First-principles data

PBEsol run on VNi2Ga (P63/mmc), neutral Ni vacancy, 32-atom cell finished: D(E) averaged from about 0.4 eV below to about 0.4 eV above E_F = 0.780 states/eV per atom, degree of spin polarisation around E_F = 3.69 %, total spin moment m_s of the cell = 0.992 μB, maximum atom-resolved spin moment = 0.852 μB
r²SCAN run on Pt2Co4TaTi (Pmm2), neutral Co vacancy (V_Co) (site 3 of 4), 32-atom cell (remark: doubtful) finished: D(E) averaged from about 0.4 eV below to about 0.4 eV above E_F = 0.453 states/eV per atom, degree of spin polarisation around E_F = -59.24 %, total spin moment m_s of the cell = 10.03 μB, maximum atom-resolved spin moment = 1.517 μB
PBEsol run on ordered In0.6Ga0.4Te (C2/m), Zn incorporated on the Ga sublattice (Zn_Ga), 1 in 6 finished: D(E) averaged from about 0.4 eV below to about 0.4 eV above E_F = 0.381 states/eV per atom
PBEsol run on A15 AuTa3, Pd incorporated on the Ta sublattice (Pd_Ta), 1 in 24 finished: D(E) averaged from about 0.4 eV below to about 0.4 eV above E_F = 0.975 states/eV per atom